Formula	Symmetry	Method	Calculated minimum vertical gap between the valence and conduction bands [eV]	observed
Lu2O3	Ia-3	hybrid DFT (HSE06)	5.36	band gap = 5.8 eV (cubic)